## Al4S2Te3Se (P1)
PBEsol results
S-wave velocity of the polycrystalline material: 2.125 km/s
elastic-constant Debye temperature TD: 232.7 K

## Sr2Ca2AsS2Cl (Imm2)
PBEsol results
S-wave velocity of the polycrystalline material: 3.004 km/s
elastic-constant Debye temperature TD: 335.3 K

## Mg5STe4 (Imm2)
PBEsol results
S-wave velocity of the polycrystalline material: 1.882 km/s
elastic-constant Debye temperature TD: 201.0 K

## Rb3AuI2 (Immm)
LDA results
S-wave velocity of the polycrystalline material: 1.150 km/s
elastic-constant Debye temperature TD: 109.8 K

## Sr2CN2BrI (Cm)
PBEsol results
S-wave velocity of the polycrystalline material: 1.721 km/s
elastic-constant Debye temperature TD: 197.0 K

## Sr6Sb2AsBr3 (C2/m)
PET-OMat-S+D3(BJ) (machine-learned potential) results
S-wave velocity of the polycrystalline material: 1.858 km/s
elastic-constant Debye temperature TD: 188.5 K

## InAlS2 (Pnma)
PBEsol results
S-wave velocity of the polycrystalline material: 1.925 km/s
elastic-constant Debye temperature TD: 223.7 K

## ScAgSSe (Cm)
PBEsol results
S-wave velocity of the polycrystalline material: 1.983 km/s
elastic-constant Debye temperature TD: 245.7 K

## CaSbS2Br (C2/m)
rev-vdW-DF2 results
S-wave velocity of the polycrystalline material: 2.221 km/s
elastic-constant Debye temperature TD: 246.4 K

## GeSi4C5 (Imm2)
PBEsol results
S-wave velocity of the polycrystalline material: 6.836 km/s
elastic-constant Debye temperature TD: 1019 K

## BaSr2Au3O6 (C2/m)
SevenNet-0 (machine-learned potential) results
S-wave velocity of the polycrystalline material: 1.346 km/s
elastic-constant Debye temperature TD: 162.8 K

## Zr3TiAg4In4 (P-43m)
SG4 results
S-wave velocity of the polycrystalline material: 2.237 km/s
elastic-constant Debye temperature TD: 268.1 K

## MgAs3P (Pc)
PET-MAD-S 1.6+D3(BJ) (machine-learned potential) results
S-wave velocity of the polycrystalline material: 2.837 km/s
elastic-constant Debye temperature TD: 334.9 K

## Ba4MnZn3Ge4 (I-42m)
PBEsol results
S-wave velocity of the polycrystalline material: 1.960 km/s
elastic-constant Debye temperature TD: 219.9 K

## In3Ga4P7 (R3m)
PBEsol results
S-wave velocity of the polycrystalline material: 3.043 km/s
elastic-constant Debye temperature TD: 357.9 K

## Sc6Ir3RuTl2 (I4mm)
PET-OMat-S (machine-learned potential) results
S-wave velocity of the polycrystalline material: 2.263 km/s
elastic-constant Debye temperature TD: 280.6 K

## BeCu2SnSe3S (P1)
PBEsol results
S-wave velocity of the polycrystalline material: 2.417 km/s
elastic-constant Debye temperature TD: 295.3 K

## Al2Si2SO5 (Cm)
PBEsol results
S-wave velocity of the polycrystalline material: 4.935 km/s
elastic-constant Debye temperature TD: 717.6 K

## Cu2Ga2TeSe3 (C2)
r²SCAN results
S-wave velocity of the polycrystalline material: 2.339 km/s
elastic-constant Debye temperature TD: 272.6 K

## BeZn3S4 (Amm2)
PBEsol results
S-wave velocity of the polycrystalline material: 3.191 km/s
elastic-constant Debye temperature TD: 405.3 K

## Li2PbCl4 (C2/m)
PBEsol results
S-wave velocity of the polycrystalline material: 1.324 km/s
elastic-constant Debye temperature TD: 149.1 K

## B33 HfNi (Cmcm)
PBEsol results
S-wave velocity of the polycrystalline material: 1.659 km/s
elastic-constant Debye temperature TD: 223.7 K

## Ta5NbAs2P4 (P1)
PBEsol results
S-wave velocity of the polycrystalline material: 3.261 km/s
elastic-constant Debye temperature TD: 428.4 K

## Zr4Si4SeS3 (I4mm)
PET-OMAD-S (machine-learned potential) results
S-wave velocity of the polycrystalline material: 3.878 km/s
elastic-constant Debye temperature TD: 498.6 K